Calculated properties

With HSE06 ΔSCF on r²SCAN+rVV10 geometries, we obtain for an O atom (in C5H7O2; bonded to C, and to Hf of the surface) of reacted acetylacetone (enol) (split into C5H7O2 (on Hf) and H (on O)) on hydroxylated monoclinic HfO2(-111), with 2.3 terminal OH, 2.3 bridging OH and 2.3 H2O per nm² (coverage 0.76 per nm²) (remark: its lab check passed, but had no case like this; other products may be lower) a core-level O 1s binding energy (from the vacuum level of the adsorbate-free surface, calibrated to one measured line) of 536.33 eV and a core-level O 1s binding-energy shift (relative to the substrate's own line) of 1.61 eV.

Calculations on ZnTe:N (F-43m, N_N = 5.6×10²⁰ cm⁻³, 3.12% of Te sites) (periodic dopant array, charge state q = 0, cell fixed to the undoped r2SCAN+rVV10 lattice, no SOC) with LAK on r²SCAN geometries (remark: the same calculation in HSE06 missed its lab check) yield a rise of the absorption edge of -0.242 eV, an optical effective mass of the holes of 0.555 m_e and a unscreened plasma energy of 1.18 eV.

With PBEsol (partly with r²SCAN force constants) + T-matrix, we obtain for a H atom occupying an O lattice site in monoclinic zirconium dioxide in P2$_{1}$/c (3-fold O site, q = -1) (remark: not checked against measurements; the defect's scattering is probably a little low; a charged defect's resonance can depend on the cell's size; the change in the bonds probably reaches beyond the atoms calculated; the host's anharmonic force constants fit less well than usual; rough, as an atom is too loosely held to be harmonic; sensitive to a small gap between the defect's levels) a lowest resonant phonon-scattering frequency (sharp or broad, from the scattering phase shifts) of 3.7 THz.

Calculations on the reaction S(g) → S(surface) on initially bare CoSi2(111), ending in a Si-Co-Si trilayer, after adsorbing 0.9 S per nm² (1.10 nm² cell) with r²SCAN+rVV10 (remark: not checked against measurements) yield a mean reaction energy (from zero up to this coverage) of -4.46 eV.

With RPBE, we obtain for TaN (WC prototype), (11-21) twin boundary, H interstitial (solute coverage of one atom per 0.66 nm²) (remark: not checked against measurements) a Rice-Wang change in the work of separation per solute atom (negative if embrittling) (solute at its most stable site on either fracture surface) of -1.67 eV.

Calculations on a Hg atom occupying an In lattice site in bixbyite indium(III) oxide in Ia-3 (In sublattice position coordinated by 6 O atoms, mean separation 2.19 Å, total spin magnetization 1 μB (charge state 0), 0 μB (charge state -1)) with DFT-r2SCAN (remark: this method missed its lab check) yield a transition level above valence band (0/-1) of 1.10 eV and a transition level below conduction band (0/-1) of 0.57 eV.

Calculations on solid Ga(CH2SiMe3)3 (CH2SiMe3 has SMILES C[Si](C)(C)[CH2-]) (molecular solid in P-1, primitive cell of 2 formula units, assumed to pack like the corresponding indium compound) with r²SCAN+rVV10//rev-vdW-DF2 (remark: the same calculation in rev-vdW-DF2 missed its lab check on differences between like compounds; melting and decomposition are ignored) yield a log10 of the vapor pressure in Pa (0 °C) of -0.1, a log10 of the vapor pressure in Pa (25 °C) of 1.5, a log10 of the vapor pressure in Pa (50 °C) of 2.9, a log10 of the vapor pressure in Pa (100 °C) of 5.1 and a sublimation temperature at a vapor pressure of 1 Torr of 308 K.

Calculations on Ge on Y's site next to Si on Y's site in cubic Y2O3 in Ia-3 (charge 0, C1 symmetry, atom: the defect's Si, with 4 O as neighbours) with DFT-r2SCAN yield an on-site force constant (stiffest axis, with all other atoms held) of 41.7 eV/Å², an on-site force constant (middle axis, with all other atoms held) of 33.4 eV/Å² and an on-site force constant (softest axis, with all other atoms held) of 32.4 eV/Å².

With rev-vdW-DF2//r²SCAN+rVV10, we obtain for the etch step F2(g) → F (on 2 La and 1 O) + F (on 3 La), with the surface's La-O formed (F2 breaking its F-F bond) on bare hexagonal La2O3(0001) (1.20 nm² cell) (remark: not checked against measurements) a reaction energy (from the separated reactants to the product) of -2.86 eV.

With r²SCAN-D4//ωB97X-D3(BJ), we obtain for the gas-phase dissociation LaCl2(NEt2) → LaCl2 + NEt2 (remark: not checked against measurements) a bond dissociation energy at 0 K of 3.48 eV.

With DFT-PBEsol, we obtain for the band of the symmetric C-H stretch of CH3 bonded to C (one mode per cell) at the reacting site after the step Pt(MeCp)Me3 → Pt(MeCp)Me2* + Me* on ruthenium(0001) carrying a quarter monolayer of oxygen in hcp hollows, (2×2) (lateral cell size 1.0 nm²) (remark: not checked against measurements; the product may have lower forms) an infrared intensity (per cell, field normal to the surface) of 6.5 km/mol.

With DFT-HSE06, we obtain for a Re atom occupying a Ti lattice site in rutile titanium dioxide in P4$_{2}$/mnm (remark: this charge state isn't settled) a distance from the Re atom to its nearest neighbour, O (charge +3) of 1.83 Å, a displacement of the Re atom from the lattice site (charge +3) of 0.01 Å, a distance from the Re atom to its nearest neighbour, O (charge +2) of 1.86 Å, a displacement of the Re atom from the lattice site (charge +2) of 0.00 Å, a distance from the Re atom to its nearest neighbour, O (charge +1) of 1.92 Å and a displacement of the Re atom from the lattice site (charge +1) of 0.00 Å.

Calculations on a Ga atom (neighbours O at 1.83, 1.85, 1.85 and 1.88 Å; nearest metal Ga at 2.82 Å; 5.21 Å from the defect) at an O vacancy holding one H (charge 0; as H on metal; the missing O was bonded to 3 Ga; nearest metals Ga at 1.8 Å, Ga at 2.3 Å, Ga at 2.8 Å, Ga at 3.1 Å and Ga at 3.6 Å) in amorphous Ga2O3 with DFT-r2SCAN (remark: a learned potential made the glass; this form is never the stable one in HSE06) yield a net s spin on the atom (in its PAW sphere) of 0.002 electrons, a net p spin on the atom (in its PAW sphere) of 0.001 electrons and a net d spin on the atom (in its PAW sphere) of 0.003 electrons.

With DFT-HSE06, we obtain for interstitial O near the interface of amorphous Al2O3 on amorphous In3GaZn2O8 (2.4 Å into the amorphous In3GaZn2O8 from interface 1, bonded to 2 Ga + 1 O at charge +2, bonded to 2 Ga + 1 Zn at charge -2) (remark: one site in one model; its depth differs with its charge) a net spin moment (charge state -1) of 1 μB, a length of the O atom's shortest bond, to Al (charge state -1) of 1.769 Å, an intrinsic atomic orbital (IAO) charge of the O atom (charge state -1) of -0.75 e and a largest Hirshfeld spin of one atom, on O (charge state -1) of 0.47 μB.

Calculations on the reaction W((CH3)3CN)2(N(CH3)2)2(g) + 5/2 SiH3Cl(g) → WSi2(s) + 2 CH3C(CH2)CH3(g) + 2 CH3NCH2(g) + 1/2 SiCl2(g) + 2 H2(g) + 3/2 HCl(g) + 2 NH3(g) with ωB97M-V with measured sublimation enthalpies and rev-vdW-DF2's formation energy of the solid (remark: this method missed its lab check) yield a reaction enthalpy at 298 K of 2.22 eV.

Calculations on the gas-phase abstraction Ir(EtCp)(CO)2 + Cl → Ir(cyclo[C(CH2CH2)CHCHCHCH])(CO)2 + HCl with r²SCAN-D4//ωB97X-D3(BJ) (remark: the same calculation in ωB97M-V missed its lab check on transition metals' reaction enthalpies) yield a reaction enthalpy at 298 K of -25.2 kJ/mol.